Relaxed structures from a DFT study of S on C's site next to a vacancy of C in SiC (P63mc); 4H polytype

They can include metastable forms, forms that only their symmetry keeps from distorting, and reference structures, such as a clean host or a free molecule. Many lattices were held, and may come from another functional. Learned potentials proposed many of the starting structures, and made any amorphous part.

A supercell with the defect (46 C, 1 S and 48 Si atoms, charge +2), relaxed in r2SCAN:
95
Lattice="9.2337 5.3311 0 -9.2337 5.3311 0 0 5.3311 10.0772" pbc="T T T"
Si -1.556 2.658 0.002
Si 6.133 5.304 0.014
Si 9.227 5.331 -0.001
Si -1.574 7.985 0.017
C 1.557 2.69 1.83
C -6.116 5.331 1.826
C -1.531 2.682 1.891
C 0.011 5.34 1.887
C 3.131 5.266 1.894
C 6.188 5.325 1.904
C -3.103 5.402 1.896
Si -5.982 7.209 1.896
C -1.527 8.019 1.904
C 1.568 7.993 1.886
C 4.633 7.994 1.887
C 0.027 10.677 1.894
Si 0.027 1.791 2.505
Si -4.604 4.449 2.497
Si 1.549 4.442 2.499
Si -1.538 4.475 2.522
Si 0.017 7.113 2.52
Si 3.108 7.092 2.514
Si 6.174 7.117 2.521
Si -1.499 9.79 2.529
Si 1.57 9.793 2.499
Si 4.706 4.437 2.605
Si -3.039 7.181 2.613
S -6.112 7.142 4.276
C -1.541 4.452 4.416
C 1.527 4.469 4.402
C 0.01 7.111 4.407
C 3.088 7.097 4.404
C 6.171 7.111 4.41
C -1.513 9.777 4.419
C 1.542 9.76 4.4
C 4.642 9.751 4.402
C -0.016 12.447 4.411
C -3.022 7.106 4.477
C -4.58 9.813 4.467
Si 3.073 5.339 5.049
Si -0.019 5.357 5.043
Si 1.54 7.972 5.026
Si 4.632 7.968 5.032
Si 0.012 10.668 5.049
Si -3.068 5.315 5.075
Si -1.485 8.013 5.069
Si 7.671 8.013 5.051
Si -7.888 8.12 5.113
Si 3.094 10.448 5.096
Si -3.023 10.694 5.057
Si -4.395 8.12 5.164
C -0.013 5.33 6.927
C -1.54 7.994 6.944
C 1.524 7.991 6.902
C 4.603 7.983 6.911
C -6.17 10.651 6.914
C -3.059 10.66 6.925
C 0 10.665 6.926
C 3.079 10.668 6.918
C -1.556 13.333 6.945
C 1.521 13.33 6.942
C -4.605 8 6.974
C 6.148 10.643 6.955
Si 1.526 6.218 7.545
Si 3.055 8.873 7.522
Si -4.617 11.526 7.513
Si -1.547 6.215 7.575
Si -6.167 8.887 7.557
Si -3.056 8.902 7.598
Si -0.008 8.888 7.553
Si 6.12 8.862 7.592
Si 1.527 11.542 7.562
Si 4.624 11.539 7.575
Si -1.537 11.557 7.569
Si -0.033 14.229 7.588
C 1.529 6.216 9.434
C -6.177 8.847 9.434
C -0.042 8.89 9.436
C 3.008 8.909 9.368
C -4.63 11.481 9.369
C -1.559 6.202 9.467
C 6.067 8.832 9.529
C -3.088 8.889 9.477
C 1.533 11.54 9.456
C 4.61 11.54 9.46
C -1.547 11.553 9.46
C -0.029 14.213 9.472
Si 4.435 7.893 9.992
Si 1.49 8.015 10.009
Si -6.163 10.613 10.005
Si 3.078 10.646 10.063
Si -3.088 10.675 10.068
Si -0.011 10.66 10.072
Si 1.523 13.312 10.074
Si 4.609 13.318 10.074

A supercell with the defect (46 C, 1 S and 48 Si atoms, charge +2), relaxed in HSE06:
95
Lattice="9.2337 5.3311 0 -9.2337 5.3311 0 0 5.3311 10.0772" pbc="T T T"
Si -1.558 2.659 0.002
Si 6.134 5.304 0.016
Si 9.227 5.331 -0.001
Si -1.573 7.986 0.019
C 1.547 2.689 1.829
C -6.122 5.324 1.825
C -1.535 2.685 1.892
C 0.011 5.34 1.888
C 3.137 5.257 1.896
C 6.191 5.328 1.905
C -3.107 5.413 1.897
Si -6.01 7.193 1.886
C -1.522 8.02 1.905
C 1.569 7.988 1.886
C 4.633 7.995 1.888
C 0.028 10.677 1.894
Si 0.021 1.792 2.505
Si 1.55 4.441 2.499
Si -4.604 4.45 2.497
Si -1.541 4.48 2.522
Si 0.018 7.112 2.519
Si 3.111 7.087 2.514
Si 6.173 7.118 2.521
Si -1.497 9.791 2.529
Si 1.568 9.787 2.498
Si 4.719 4.424 2.605
Si -3.042 7.199 2.612
S -6.108 7.145 4.268
C -1.54 4.453 4.416
C 1.528 4.469 4.402
C 0.01 7.111 4.408
C 3.089 7.097 4.404
C 6.172 7.112 4.411
C -1.513 9.777 4.419
C 1.542 9.76 4.4
C 4.643 9.751 4.402
C -0.017 12.447 4.411
C -3.021 7.107 4.477
C -4.578 9.813 4.468
Si 3.075 5.339 5.048
Si -0.018 5.357 5.043
Si 1.541 7.972 5.025
Si 4.633 7.968 5.032
Si 0.012 10.668 5.048
Si -3.067 5.316 5.074
Si -1.485 8.013 5.069
Si 7.671 8.015 5.051
Si -7.888 8.12 5.112
Si 3.094 10.448 5.095
Si -3.023 10.695 5.057
Si -4.391 8.122 5.165
C -0.012 5.33 6.927
C -1.54 7.994 6.944
C 1.524 7.991 6.903
C 4.603 7.984 6.912
C -6.17 10.651 6.915
C -3.058 10.661 6.926
C 0 10.665 6.926
C 3.08 10.669 6.918
C -1.556 13.333 6.946
C 1.522 13.329 6.941
C -4.605 8 6.975
C 6.148 10.642 6.957
Si 1.527 6.218 7.545
Si 3.056 8.874 7.523
Si -4.617 11.527 7.513
Si -1.547 6.215 7.575
Si -6.167 8.886 7.557
Si -3.056 8.902 7.599
Si -0.009 8.888 7.552
Si 6.12 8.862 7.594
Si 1.527 11.542 7.563
Si 4.625 11.538 7.576
Si -1.537 11.558 7.57
Si -0.032 14.229 7.587
C 1.529 6.217 9.435
C -6.178 8.845 9.433
C -0.044 8.891 9.434
C 3.008 8.908 9.371
C -4.632 11.481 9.371
C -1.559 6.202 9.467
C 6.065 8.831 9.533
C -3.089 8.891 9.478
C 1.534 11.539 9.457
C 4.61 11.54 9.462
C -1.547 11.553 9.461
C -0.028 14.213 9.472
Si 4.434 7.892 9.993
Si 1.486 8.016 10.006
Si -6.164 10.61 10.002
Si 3.079 10.644 10.066
Si -3.088 10.677 10.07
Si -0.011 10.66 10.073
Si 1.522 13.311 10.074
Si 4.609 13.317 10.074

A supercell with the defect (46 C, 1 S and 48 Si atoms, charge +2), relaxed in PBEsol:
95
Lattice="9.2337 5.3311 0 -9.2337 5.3311 0 0 5.3311 10.0772" pbc="T T T"
Si -1.555 2.657 0.002
Si 6.135 5.304 0.013
Si 9.229 5.332 -0.001
Si -1.573 7.986 0.015
C 1.562 2.689 1.834
C -6.113 5.336 1.83
C -1.531 2.681 1.892
C 0.01 5.34 1.887
C 3.133 5.263 1.894
C 6.187 5.321 1.903
C -3.104 5.405 1.895
Si -5.968 7.217 1.898
C -1.532 8.018 1.903
C 1.569 7.993 1.887
C 4.634 7.993 1.887
C 0.028 10.677 1.894
Si 0.029 1.792 2.506
Si -4.603 4.447 2.498
Si 1.549 4.442 2.5
Si -1.54 4.477 2.522
Si 0.014 7.114 2.519
Si 3.109 7.089 2.513
Si 6.173 7.114 2.521
Si -1.499 9.789 2.528
Si 1.572 9.794 2.499
Si 4.703 4.423 2.599
Si -3.053 7.185 2.608
S -6.113 7.143 4.263
C -1.54 4.452 4.415
C 1.527 4.471 4.401
C 0.008 7.111 4.406
C 3.088 7.097 4.402
C 6.171 7.11 4.409
C 4.645 9.75 4.4
C -1.514 9.776 4.417
C 1.54 9.76 4.399
C -0.018 12.445 4.41
C -3.023 7.103 4.474
C -4.582 9.812 4.464
Si 3.072 5.339 5.047
Si -0.019 5.357 5.043
Si 1.541 7.973 5.024
Si 4.632 7.968 5.031
Si 0.011 10.667 5.048
Si -3.068 5.314 5.074
Si -1.487 8.013 5.068
Si 7.672 8.013 5.051
Si -7.889 8.12 5.115
Si 3.094 10.449 5.096
Si -3.024 10.692 5.055
Si -4.395 8.119 5.167
C -0.012 5.33 6.927
C -1.542 7.994 6.944
C 1.524 7.991 6.902
C 4.603 7.984 6.911
C -6.171 10.651 6.915
C -3.059 10.659 6.923
C 0 10.664 6.926
C 3.079 10.672 6.92
C -1.556 13.333 6.945
C 1.522 13.329 6.946
C -4.607 8 6.98
C 6.148 10.642 6.956
Si 1.527 6.219 7.545
Si 3.056 8.875 7.52
Si -4.617 11.527 7.51
Si -1.547 6.215 7.575
Si -6.168 8.889 7.559
Si -3.057 8.902 7.599
Si -0.008 8.888 7.553
Si 6.12 8.862 7.593
Si 1.527 11.542 7.564
Si 4.624 11.539 7.577
Si -1.537 11.557 7.568
Si -0.032 14.229 7.588
C 1.53 6.218 9.436
C -6.178 8.848 9.436
C -0.041 8.889 9.436
C 3.01 8.911 9.369
C -4.628 11.482 9.369
C -1.559 6.201 9.467
C 6.068 8.832 9.528
C -3.088 8.89 9.479
C 1.533 11.54 9.458
C 4.611 11.541 9.462
C -1.545 11.553 9.459
C -0.028 14.213 9.473
Si 4.444 7.899 9.991
Si 1.493 8.014 10.012
Si -6.162 10.617 10.007
Si 3.079 10.646 10.065
Si -3.087 10.675 10.069
Si -0.01 10.659 10.072
Si 1.522 13.313 10.075
Si 4.609 13.318 10.074

A supercell with the defect (46 C, 1 S and 48 Si atoms, charge +2), relaxed in RPBE:
95
Lattice="9.2337 5.3311 0 -9.2337 5.3311 0 0 5.3311 10.0772" pbc="T T T"
Si -1.555 2.657 0.002
Si 6.135 5.304 0.013
Si -1.573 7.986 0.015
C 1.562 2.689 1.834
C -6.114 5.337 1.831
C -1.531 2.682 1.892
C 0.01 5.34 1.887
C 3.135 5.259 1.894
C 6.186 5.319 1.903
C -3.106 5.409 1.895
Si -5.965 7.22 1.898
C -1.533 8.019 1.902
C 1.568 7.992 1.887
C 4.633 7.993 1.887
C 0.028 10.677 1.894
Si 0.029 1.792 2.506
Si -4.603 4.448 2.497
Si 1.549 4.442 2.499
Si -1.542 4.479 2.522
Si 0.013 7.113 2.519
Si 3.11 7.086 2.513
Si 6.172 7.113 2.52
Si -1.499 9.789 2.528
Si 1.572 9.794 2.499
Si 4.706 4.411 2.598
Si -3.062 7.194 2.607
S -6.111 7.144 4.266
C -1.541 4.452 4.414
C 1.527 4.471 4.4
C 0.008 7.111 4.406
C 3.088 7.097 4.402
C 6.171 7.11 4.408
C -1.514 9.776 4.417
C 1.54 9.761 4.398
C 4.645 9.75 4.399
C -0.017 12.445 4.41
C -3.024 7.103 4.473
C -4.582 9.811 4.463
Si 3.072 5.339 5.046
Si -0.019 5.357 5.043
Si 1.541 7.973 5.024
Si 4.632 7.968 5.031
Si 0.011 10.667 5.048
Si -3.068 5.314 5.074
Si -1.487 8.013 5.067
Si 7.672 8.013 5.051
Si -7.889 8.121 5.115
Si 3.094 10.448 5.096
Si -3.025 10.691 5.054
Si -4.394 8.12 5.168
C -0.012 5.33 6.927
C -1.541 7.993 6.944
C 1.524 7.991 6.902
C 4.603 7.984 6.91
C -6.171 10.651 6.914
C -3.059 10.659 6.924
C 0 10.664 6.927
C 3.08 10.672 6.92
C -1.556 13.333 6.945
C 1.523 13.329 6.945
C -4.607 8 6.98
C 6.148 10.642 6.956
Si 1.527 6.219 7.545
Si 3.056 8.875 7.52
Si -4.617 11.528 7.511
Si -1.547 6.215 7.575
Si -6.168 8.889 7.56
Si -3.056 8.902 7.599
Si -0.008 8.887 7.553
Si 6.12 8.862 7.593
Si 1.527 11.542 7.564
Si 4.624 11.539 7.577
Si -1.537 11.557 7.569
Si -0.032 14.229 7.587
C 1.53 6.217 9.435
C -6.178 8.849 9.437
C -0.041 8.889 9.437
C 3.011 8.91 9.369
C -4.628 11.483 9.369
C -1.559 6.202 9.467
C 6.068 8.833 9.529
C -3.087 8.89 9.479
C 1.534 11.54 9.458
C 4.611 11.541 9.462
C -1.545 11.553 9.459
C -0.028 14.213 9.473
Si 4.443 7.899 9.994
Si 1.494 8.014 10.012
Si -6.162 10.618 10.008
Si 3.079 10.646 10.065
Si -3.087 10.676 10.069
Si -0.01 10.659 10.072
Si 9.228 10.663 10.076
Si 1.522 13.313 10.075
Si 4.609 13.318 10.074
